* InNa<sub>5</sub>S<sub>2</sub> in P4/nmm: r²SCAN+rVV10 middle principal plasma frequency normalised by the highest 1
* GaAcO in I4<sub>1</sub>/amd: r²SCAN+rVV10 middle principal plasma frequency normalised by the highest 1
* Al<sub>4</sub>Pt<sub>2</sub>Li in R-3m: DFT (r2SCAN) middle principal plasma frequency normalised by the highest 1
* NbHgS<sub>2</sub> in P-6m2: r²SCAN+rVV10 middle principal plasma frequency normalised by the highest 1
* Li2Sb in F-43m: DFT (r2SCAN) middle principal plasma frequency normalised by the highest 1
* YBF in R-3m: r²SCAN+rVV10 middle principal plasma frequency normalised by the highest 1
* Nb<sub>2</sub>KO<sub>5</sub> in I4<sub>1</sub>/amd: DFT (r2SCAN) middle principal plasma frequency normalised by the highest 1, average interband ε<sub>2</sub> from 800 to 2500 nm 9.3, ⟨σ<sub>abs</sub>⟩/V over the 700–1350 nm band for a small sphere in H₂O 25.9 μm² per μm³, ⟨σ<sub>abs</sub>⟩/V over the 400–700 nm band for a small sphere in H₂O 8.5 μm² per μm³
* YSeS in P2<sub>1</sub>/c: r²SCAN+rVV10 middle principal plasma frequency normalised by the highest 0.73
* HfN<sub>6</sub> in P6<sub>3</sub>/m: DFT (r2SCAN) middle principal plasma frequency normalised by the highest 0.81
* LiZrS2 in R-3m: DFT (r2SCAN) middle principal plasma frequency normalised by the highest 1, average interband ε<sub>2</sub> from 800 to 2500 nm 0.2, ⟨σ<sub>abs</sub>⟩/V over the 700–1350 nm band for a small sphere in H₂O 24.3 μm² per μm³, ⟨σ<sub>abs</sub>⟩/V over the 400–700 nm band for a small sphere in H₂O 6.0 μm² per μm³
* Bi<sub>4</sub>SnHg<sub>3</sub>Na<sub>2</sub> in Cm: DFT (r2SCAN) (remark: only rough, in a semimetal) middle principal plasma frequency normalised by the highest 0.49
* CuSrSi in P-6m2: DFT (r2SCAN) middle principal plasma frequency normalised by the highest 1